| Compound | Case | Theory | Remark | Si–V pair migration energy along [-101] (Cu sites) [eV] | Si–V pair migration energy along [1-21] (Cu sites) [eV] |
|---|---|---|---|---|---|
| Si diffusion along the coincidence interface of Cu(111) with Si-terminated 3C-SiC(111) | coincidence-site match of 13:9 surface cells, θ = 13.9°, SiC strain -1.4%, -1.4% | r2SCAN | this method missed its lab check; an idealized interface | 0.97 | 0.97 |